Calculated properties

orthorhombic Rh4RuV3 (Amm2, No. 38)
functional: DFT-HSE06
remark: doubtful: the cells may be in different spin or electronic states, so their differences needn't come from the stated change
density of states within about 0.4 eV of the Fermi level: 0.595 states/eV per atom

cubic WMoBa2O6 (Fm-3m, No. 225)
functional: DFT-HSE06
density of states within about 0.4 eV of the Fermi level: 0.137 states/eV per atom
spin polarisation near the Fermi level: -99.78 %
largest spin moment on one atom: 2.103 μB

orthorhombic Ag6Au2Sb(010) surface (Immm, No. 71), t_film = 8.7 Å
functional: DFT-r2SCAN
work function: 4.12 eV

tetragonal In4Ba6O10TeSe (I4/mmm, No. 139)
functional: DFT-HSE06
computed band gap: 1.06 eV